DFT results

| Crystal | Space group | System | Method | Remark | ΔHf [eV/atom] |
|---|---|---|---|---|---|
| AgCu2Pd3 | P-3m1, no. 164 | - | TM | doubtful: it includes the strain energy of another functional's geometry | -0.06 |
| NiSn4 | P4/nbm, no. 125 | - | r2SCAN | doubtful: it relaxed to a cell whose proportions differ from the given one's by over 8% | -0.01 |
| BCNa | P63/mmc, no. 194 | - | r2SCAN | - | -0.15 |
| As2CrMoP2 | Cm, no. 8 | - | HSE06 | - | -0.19 |
| Ag6AuCuSc4 | I4mm, no. 107 | - | SevenNet-0 (machine-learned potential) | - | -0.37 |
| IrPt3Sc2 | R-3m, no. 166 | - | SOGGA | - | -0.84 |
| Cd2SeTe2Zn | I-4m2, no. 119 | - | r2SCAN | - | -0.62 |
| TiMoSe4 | C2/m | sheet, 1 layer | r2SCAN+rVV10 | - | -0.81 |
| TiVC | I-4m2 | - | HSE06 | doubtful: it includes the strain energy of another functional's geometry | -0.62 |
| ordered Sn0.5Ge0.5Te | Cm, no. 8 | - | SevenNet-l3i5 (machine-learned potential) | - | -0.19 |
| Br3CsPd | C2/c, no. 15 | - | r2SCAN | - | -1.21 |
| B2CCeRh2 | I4/mmm, no. 139 | - | r2SCAN | - | -0.71 |
| GaLiS2 | I-42d, no. 122 | - | PET-MAD-S 1.6 (machine-learned potential) | - | -1.22 |
| Ba3Ni2RuIr3As6 | F222 | - | PET-OMat-S (machine-learned potential) | - | -0.63 |
| Al6Cu2Ru | P-3m1, no. 164 | - | vdW-DF3-opt2 | doubtful: it includes the strain energy of another functional's geometry | -0.25 |
| ZrTi5Sn2 | Pmm2 | - | BEEF-vdW | - | -0.25 |
| TaIr2 | I41/amd | - | PET-OMat-S (machine-learned potential) | - | -0.65 |
| RbBS2 | R-3c | - | PBEsol | - | -0.88 |
| AlGa6In3P10 | P1, no. 1 | - | r2SCAN+D3(BJ) | doubtful: it includes the strain energy of another functional's geometry | -0.47 |
| Ti3Ir2NiGaSi2 | Amm2 | - | MACE-MPA-0 (machine-learned potential) | - | -0.80 |
| CeHg3 | P63/mmc, no. 194 | - | SCAN+rVV10 | doubtful: it includes the strain energy of another functional's geometry | -0.48 |
| CuNiTa | P-6m2, no. 187 | - | PBEsol | - | -0.12 |
| ordered MoP1.5As0.5 | Cm, no. 8 | - | PBEsol | - | -0.55 |
| Mo8Ru | I4/mmm, no. 139 | - | r2SCAN+SOC | doubtful: it includes the strain energy of another functional's geometry | 0.07 |